Calculated properties

## tetragonal GeSe2 [I-42d]
r2SCAN results
volume per atom: 28.3 Å^3/atom

## tetragonal ScTbTe [P4/nmm]
r2SCAN+rVV10 results
volume per atom: 24.9 Å^3/atom

## tetragonal CdHf [P4/nmm]
r2SCAN+rVV10 results
volume per atom: 20.9 Å^3/atom

## orthorhombic Mg3Se2S [Cmc21]
HSE06 results
volume per atom: 25.1 Å^3/atom

## Pd6Ag3Sb [P21/m]
r2SCAN results
volume per atom: 16.3 Å^3/atom

## M-fergusonite NbPrO4
HSE06 results
volume per atom: 13.6 Å^3/atom

## tetragonal Zn2GeS4 [I-42m]
r2SCAN results
volume per atom: 21.2 Å^3/atom

## Ba7Bi3O2 [I4/mmm]
r2SCAN results
volume per atom: 35.6 Å^3/atom

## monoclinic YSb3Se6 [P21/m]
r2SCAN+rVV10 results
volume per atom: 27.7 Å^3/atom

## trigonal PtBaTeO6 [P312]
r2SCAN results
volume per atom: 15.5 Å^3/atom

## tetragonal La8Ge5As [I-4]
r2SCAN results
volume per atom: 29.3 Å^3/atom

## orthorhombic CoLuGe [Pnma]
r2SCAN results
volume per atom: 16.7 Å^3/atom